Simulation summary

formula	system	functional	result
HfS₂ (hafnium(IV) sulfide)	two-dimensional structure, biaxial strain ε∥ = +3%	MS2	E(ε) − E(0) 19.90 meV per atom; average in-plane stress (tensile positive) 2.712 N/m
MoSe₄Sn	two-dimensional structure	rSCAN	DOS near EF (about ±0.2 eV) 0.541 states/eV per atom